Computed values

Within r2SCAN+D3(BJ)-ATM, a neutral Al vacancy (site 3 of 4) in InGa2Al4N7 in R3m (42-atom cell) (remark: doubtful: the moment doesn't fit the electron count, so bands are partly filled on this k-mesh) is found to have a total spin magnetic moment of the cell of 2.75 μB and a maximum local spin moment of 0.582 μB.